Computed values

Task: estimate the RPBE//r2SCAN+rVV10 result for the reaction O-Cu(hfac)* + H2 → O-CuH* + Hhfac (co-reactant's ligand exchange; following O-H* + Cu(hfac)2 → O-Cu(hfac)* + Hhfac; the grafted Cu is bonded to one O of the surface) on hydroxylated α-cristobalite SiO2(101) with 4.9 single silanols per nm² (1.63 nm² simulation cell) (remark: not checked against measurements).
Answer: adsorption energy before reaction (negative if bound) 0.08 eV, reaction energy ΔE, separated reactants → separated products 0.70 eV, ΔE_rxn from the separated reactants to the adsorbed products, prior to desorption 1.06 eV and desorption energy of the gaseous product -0.36 eV

Q: What does r2SCAN+rVV10//rev-vdW-DF2 give for the reaction NH2NH* → NHNH* + H* on Rh(100) (remark: the same calculation in rev-vdW-DF2 missed its lab check)?
A: The E_TS − E_IS, with the adsorbed reactant as initial state is 0.62 eV.

Task: estimate the LAK with a full core hole on r2SCAN geometries result for an O atom (neighbours Ga at 1.85 Å (which has 4 O), Ga at 1.93 Å (5 O), Zn at 2.12 Å (4 O), In at 2.25 Å (6 O); 3.6 Å from the defect) at an O vacancy (charge 0; the missing O was bonded to 2 In and 1 Ga; nearest metals In at 1.7 Å, In at 1.8 Å, Ga at 2.2 Å, Ga at 2.9 Å and In at 3.4 Å) in low-density amorphous InGaZnO4 (5.24 g/cm³) (convolved with a 1 eV broadening function, energies calibrated on the observed peak of ZnO) (remark: not checked against measurements; a learned potential made the glass).
Answer: absolute height of the 1st of 3 peaks in the oxygen K-edge absorption spectrum 0.83 Mb, cross section at the 2nd of 3 maxima in the O K-edge NEXAFS 1.10 Mb and O K-edge XANES peak cross-section (peak 3 of 3) 0.77 Mb

Task: estimate the r2SCAN ΔSCF on r2SCAN+rVV10 geometries result for a C atom (in C5H7O2; bonded to H and 2 C) of reacted acetylacetone (enol) (split into C5H7O2 (on Hf) and H (on O)) on HfO2(-111) (monoclinic, hydroxylated, 2.3 terminal OH + 2.3 bridging OH + 2.3 H2O per nm²) (areal coverage of 0.76 per square nanometer) (remark: not checked against measurements; other products may be lower).
Answer: chemical shift ΔE_b of the C 1s photoelectron line, taking C attached to H and 2 other C in gaseous acetylacetone as zero -1.13 eV, initial-state part of the C 1s shift (relative to C bonded to H and 2 C in gaseous Hacac) 0.05 eV and final-state (screening) part of the C 1s shift (relative to C bonded to H and 2 C in gaseous Hacac) -1.18 eV

Task: estimate the r2SCAN+rVV10 with HSE06 band edges result for vanadium (V, which isn't a vacancy) on Mo's site in 2H-MoSe2 (space group P63/mmc) (in the growth that favours it most, with chemical potentials relative to the elements of -2.57 eV for V and -2.25 eV for Mo) (remark: not checked against measurements).
Answer: energy of formation for net charge -1 with the electron chemical potential at the VBM 0.67 eV and formation energy for E_F in the middle of the band gap -0.03 eV

Task: estimate the HSE result for the point defect O(Te) in rhombohedral Bi2Te3 (Wyckoff position 6c, coordinated by 3 Bi and 2 Te at 3.36 Å on average) (remark: spin-orbit coupling matters here, and is left out; a charge may not be stable; this method missed its lab check).
Answer: E(0/2+) - E_VBM 0.00 eV and E_CBM - E(0/2+) 0.86 eV

Task: estimate the HSE result for the point defect Ir(Ge) in diamond-cubic Ge (space group Fd-3m) (most stable geometry for each charge state) (remark: the spin is unsure).
Answer: formation energy relative to the unstrained crystal at -1.5% hydrostatic volume strain, charge -1, Fermi energy at the valence band edge -27 meV, formation energy relative to the unstrained crystal at +1.5% hydrostatic volume strain, charge -1, Fermi energy at the valence band edge 24 meV, change in defect formation energy at -2% biaxial strain in the (001) plane, most favorable orientation, charge state -1, Fermi level at the VBM -346 meV, change in defect formation energy at +2% biaxial strain in the (001) plane, most favorable orientation, charge state -1, Fermi level at the VBM -281 meV, change in defect formation energy at -1% strain under uniaxial stress along [110] for charge state -1, most favorable orientation, Fermi level at the VBM -126 meV and change in defect formation energy at +1% strain under uniaxial stress along [110] for charge state -1, most favorable orientation, Fermi level at the VBM -145 meV

Task: estimate the optB88-vdW//rev-vdW-DF2 result for the reaction 2 MoO2F2(g) + 3/2 CH3CH2I(g) → Mo(s) + MoOF4(g) + 3 CO(g) + 3 H2(g) + 3/2 HI(g) (remark: this method missed its lab check, putting depositions too far uphill).
Answer: ΔE_elec of reaction 6.00 eV, ΔG_rxn (200 °C, each gas at 1 bar) 2.09 eV, ΔG_rxn (300 °C, each gas at 1 bar) 1.45 eV and ΔG_rxn (400 °C, each gas at 1 bar) 0.80 eV

Task: estimate the harmonic transition-state theory on rev-vdW-DF2 result for CH3CH2OH(a) → CH2CH2OH(a) + H(a) on Ru(0001) precovered with 0.6 p-cymene/nm² (1.59 nm² cell, cymene: p-cymene) (remark: this method missed its lab check on clean surfaces' barriers).
Answer: log10 k_f(200 °C) in s⁻¹ 6.3, log10 k_f(300 °C) in s⁻¹ 7.3, log10 k_f(400 °C) in s⁻¹ 8.0 and lg(k_rev/s⁻¹) at 300 °C, site-normalised, unit coverages 6.2

Task: estimate the ωB97X-D3(BJ) result for gaseous Pd(OH)(Me-amd)⁺ (doublet, cation of: (N,N'-dimethylacetamidinato)(hydroxo)palladium).
Answer: Pd–O interatomic distance 1.867 Å, minimum Pd–N distance between central atom and ligand 1.970 Å, longest Pd(center)–N(ligand) distance 2.064 Å, bond angle ∠(N–Pd–N) 64 °, smallest N–Pd–O bond angle 109 ° and maximum bond angle θ(N-Pd-O) 172 °

Q: What does transition-state theory on PBEsol with r2SCAN+rVV10's prefactor give for a single Hf adatom at a close-packed step of Cu(100) (remark: the same calculation in r2SCAN+rVV10 missed its lab check on barriers; the adatom is metastable, as it's lower once it enters or rearranges the surface)?
A: The per-path rate constant for interlayer hopping down the step at 25 °C is 6.9e-13 s⁻¹, the per-path rate constant for interlayer hopping down the step at 100 °C is 6e-08 s⁻¹, the per-path rate constant for interlayer hopping down the step at 250 °C is 0.026 s⁻¹ and the per-path rate constant for interlayer hopping down the step at 400 °C is 34 s⁻¹.

Task: estimate the r²SCAN result for an O atom (neighbours Ga at 1.89 Å (which has 4 O), In at 2.25 Å (6 O), In at 2.26 Å (6 O), In at 2.36 Å (6 O)) in non-crystalline In-Ga oxide of metal composition In:Ga = 2:1 (quenched structure 8, no defects) (remark: not checked against measurements; a learned potential made the glass).
Answer: initial-state ΔBE(O 1s) vs. the O mean in the defect-free film 0.12 eV

Task: estimate the PBEsol (partly with r2SCAN force constants) + T-matrix result for the point defect La(Al) in zinc blende AlP (charge-neutral) (remark: not checked against measurements; from a small supercell, whose images affect the defect strongly).
Answer: minimum resonant phonon-scattering frequency, sharp or broad, from the phase shifts δ(ω) 1.1 THz

Q: What does rev-vdW-DF2 give for the reaction O3* → O2* + O* on Ir(111) precovered with 1.9 hfac per nm² (1.61 nm² cell, hfac: hexafluoroacetylacetonate) (remark: not checked against measurements; the layer rearranges into a higher form than its reference, and a lower one may exist; an adsorbed state may be short-lived; it may split as it lands)?
A: The reaction energy for separately adsorbed reactants and products is -2.04 eV.

Task: estimate the rev-vdW-DF2 result for the band of the O-H stretch of OH bonded to two Al (one mode per cell) at the reacting site after the step O-SiMe3* + AlMe3 → O-AlMe2* + SiMe4 (earlier: SiMe3(NMe2) binds at O-H and loses NMe2 as HNMe2) on hydroxylated (0001) surface of α-Al2O3 at a bridging OH coverage of 15.3 nm⁻² (slab model with a cell area of 1.4 nm²) (remark: not checked against measurements; the product may have lower forms).
Answer: infrared intensity per cell for polarization perpendicular to the surface 10 km/mol

Task: estimate the r2SCAN+rVV10 result for the etch step *TiF3 + HF(g) → *TiF3-F + H (on 1 O), where F is shared with Ti, Sr and Sr (HF splitting its H-F bond; once the site has reacted with 3 HF) on bare tetragonal SrTiO3(001), TiO2-ended (1.21 nm² cell) (remark: not checked against measurements).
Answer: adsorption energy before reaction (negative if bound) -1.04 eV

Q: What does HISS give for O interstitial near the m-HfO2(001)/a-SiO2 interface (5.5 Å into a-SiO2 from interface 1, 1 O neighbours at q = +2, 2 Si neighbours at q = -2, E_F = E_VBM(m-HfO2), vs. O2 molecules) (remark: one site in one model; includes a wider rearrangement of the stack; its depth differs with its charge; not checked against measurements)?
A: The formation energy (q = -1) is 5.17 eV.

Task: estimate the r²SCAN result for an In atom (bonded to 6 O; 3.63 Å from the defect) at interstitial H (charge +1; as a hydroxyl; nearest metals In at 2.4 Å, In at 2.4 Å, In at 2.5 Å, In at 2.7 Å and In at 3.5 Å) in In2O3 in the amorphous state (remark: such values missed their lab check, which had only other elements; a learned potential made the glass; the structure isn't a minimum in HSE06).
Answer: ¹¹⁵In C_Q 301 MHz and asymmetry parameter η of the electric field gradient tensor 0.65

Task: estimate the r2SCAN+rVV10 with spin–orbit coupling result for substitutional defect Si_S in an unsupported 1T-ZrS2 sheet one monolayer thick (remark: a carrier spreads over the cell; such values missed their lab check).
Answer: E(2-/0) - E_VBM 1.56 eV, E_CBM - E(2-/0) -0.07 eV and absolute (0/-2) transition level (vacuum level = 0) -5.20 eV

Task: estimate the B3LYP-D4/C-PCM result for the aqueous oxidation of the Ge-H bond of GeH2(SiH3)-H (a cluster model of SiGe) by peracetic acid with HF (3 further explicit waters, etchant at 1 mol/L, its parts already together, one-step oxidation) (remark: this method missed its lab check; B3LYP-D4 and ωB97M-V disagree, so the saddle may be misplaced; ωB97M-V's barriers for Ge and SiGe are far above those from measured etch rates).
Answer: free energy rise between the two structures that determine the ωB97M-V barrier (25 °C) 87.7 kJ/mol

Task: estimate the r2SCAN+rVV10 result for ZrO2, tetragonal, S.G. P42/nmc, 12.5% of cation sites occupied by Ce (epitaxial constraint: polar phase (111), biaxial strain +2%, orientation of lowest energy for this phase, 1 SQS, Zr28Ce4O64) (remark: the tetragonal cell is distorted, and is tetragonal only on average).
Answer: effective number of nearest neighbors of Ce 7.4 and mean bond distance of Ce to its bonded neighbours 2.304 Å

Task: estimate the r2SCAN ΔSCF result for the nearest metal to an H on metal at interstitial H (charge -1) in amorphous Ga-Zn oxide (Ga:Zn = 1:1) (remark: not checked against measurements; a learned potential made the glass; without the cell's charged background, about 0.2 eV higher per unit of positive charge; some sites include a lasting rearrangement of the glass; most sites probably have a lower form).
Answer: Ga 2p XPS binding-energy shift from the element's average in the defect-free film (mean over 9 Ga-occupied sites) -0.26 eV, Ga 2p CLS (min. of 9 Ga sites, site BE minus average Ga BE in the defect-free film) -0.49 eV and highest Ga 2p core-level shift among 9 Ga sites, relative to the mean Ga 2p binding energy of the defect-free film 0.18 eV

Q: What does HISS give for an interstitial H atom near the interface of a GeO2 layer on Ge(001) (2.5 Å into the Ge from interface 2, bonded to 1 O at charge +1, bonded to 1 Ge at charge -1, Fermi level at the VBM of Ge, against H2 molecules) (remark: one site in one model; includes a wider rearrangement of the stack; not checked against measurements)?
A: The formation energy (q = 0) is 1.67 eV and the formation energy (q = -1) is 2.05 eV.

Task: estimate the G0W0@ωB97X-D3(BJ)//ωB97X-D3(BJ) result for gaseous Al(SiH3)Cl2 (name: dichloro(silyl)aluminium) (remark: not checked against measurements).
Answer: IE of occupied level 2, numbered from the top with degenerate levels merged 11.9 eV, IE of occupied level 3, numbered from the top with degenerate levels merged 12.2 eV, IE of occupied level 4, numbered from the top with degenerate levels merged 12.7 eV, IE of occupied level 5, numbered from the top with degenerate levels merged 13.0 eV, IE of occupied level 6, numbered from the top with degenerate levels merged 13.6 eV and IE of occupied level 7, numbered from the top with degenerate levels merged 15.2 eV

Task: estimate the r2SCAN+rVV10//rev-vdW-DF2 result for H2* + I* → HI* + H* on the mixed hafnium–nitrogen-terminated (100) surface of HfN (remark: the same calculation in rev-vdW-DF2 missed its lab check; freeing the products takes more than this barrier; the path's real top is probably higher; only an estimate, as no saddle converged; a reactant or product has no intact minimum).
Answer: activation energy relative to the separately adsorbed reactants 2.11 eV

Task: estimate the RPBE//rev-vdW-DF2 result for SiH2CH3 adsorbed on Si/Ti-terminated Ti5Si3(0001) (remark: the same calculation in rev-vdW-DF2 missed its lab check; the program warned about an electronic state).
Answer: reaction energy to form it from the gases CH4, SiH4 and H2 -1.03 eV

Task: estimate the r²SCAN result for interfacial Ni in the Mo(110)/N-TaN(0001) coincidence interface (N-terminated TaN, WC structure type) (solute coverage 1 atom per 1.05 nm², 15:14 coincidence cell, 0.4° rotation, TaN strained 1.4% and -0.7%) (remark: not checked against measurements; an idealized interface, with no sites tried inside the TaN; the fracture surfaces are metastable).
Answer: ΔE_seg (free surface) for a solute moving from a bulk Mo substitutional site onto the TaN fracture surface, negative if bound -0.83 eV

Task: estimate the HSE06 on r2SCAN geometries result for an O atom (bonded to 3 In and 1 Ga; 3.17 Å from the defect) at interstitial H (charge -1; as a hydroxyl; nearest metals In at 2.5 Å, In at 2.6 Å, Ga at 2.6 Å, In at 2.6 Å and In at 2.8 Å) in amorphous phase of In-Ga-Zn-O with 3:2:1 cation stoichiometry (remark: such values missed their lab check; a learned potential made the glass; it may ionize in a larger cell; metals trap two of the electrons, and in HSE06 such forms are almost never as stable as charge +1; the sign means little, as η is near 1).
Answer: ¹⁷O C_Q 2.27 MHz

Task: estimate the r2SCAN ΔSCF result for Sc(Si)-F(i) in 4H-SiC (4H polytype, charge 0, on the C site with 4 Si at 1.89 Å and the Si site with 4 C at 1.88 to 1.89 Å, atom: C with 1 F at 1.43 Å and 3 Si at 1.87 Å, 1.4 Å from the defect) (remark: such values missed their lab check).
Answer: C 1s binding energy shift with respect to the corresponding site in the pristine bulk 2.18 eV, C 1s BE shift referenced to the mean over C sites in the pristine host 2.20 eV, initial-state term of ΔE_B(C 1s) (defective minus perfect crystal, same site) 1.78 eV and screening contribution to the C 1s binding-energy shift with respect to the corresponding site in the pristine crystal 0.40 eV

Q: What does DD-PBE0 on HSE06 geometries give for As(N)-F(i) in α-GaN (charge 0, spin 1/2, about Cs symmetry, nucleus: Ga with 3 N at 1.93 to 1.94 Å and 1 As at 2.30 Å, 2.3 Å from the atom with the most spin, mean of 2 alike) (remark: this charge is never the stable one)?
A: The ⁶⁹Ga nuclear quadrupole coupling eQV_zz/h is 12.4 MHz and the spin-up minus spin-down electron count in the atom's Voronoi cell is 0.006 electrons.

Task: estimate the DD-PBE0 on HSE06 geometries result for C on O's site next to C on O's site in monoclinic ZrO2 (space group P21/c) (charge -1, spin 1/2, on the O site with 4 Zr at a mean 2.21 Å and the O site with 3 Zr at a mean 2.09 Å, about C1 symmetry, nucleus: O with 3 Zr at 2.06 to 2.13 Å, 4.9 Å from the atom with the most spin) (remark: this charge is never the stable one).
Answer: isotropic hyperfine interaction with the oxygen-17 nucleus -6.19 MHz, ¹⁷O anisotropic hfi parameter (A∥ − a)/2 -0.80 MHz, nuclear quadrupole coupling constant of ¹⁷O -0.97 MHz and spin-up minus spin-down electron count in the atom's Voronoi cell 0.005 electrons

Task: estimate the PBE0-D3(BJ) on r2SCAN+rVV10 geometries result for the reaction Ge-O + CH3OH → Ge-OCH3 + H-O of one molecule with one Ge-O bond in GeO2 in the amorphous state (attack on Ge bonded to 4 O, cleaving one typical 1.74 Å bond to O that bridges 2 Ge at 126°) (remark: a learned potential made the glass).
Answer: computed Γ-point band gap of the cell before the molecule is introduced 5.89 eV, computed cell bandgap at the Γ point with the molecule adjacent, prior to reaction 5.68 eV and computed zone-center band gap of the reacted supercell 5.50 eV